Simulation summary

Task: estimate the DFT-r2SCAN result for In2ZnN in Cmcm ([100] axis strained uniaxially by -1.5%).
Answer: longest distance from In to its first shell of neighbours 2.696 Å and mean transverse strain 0.402 %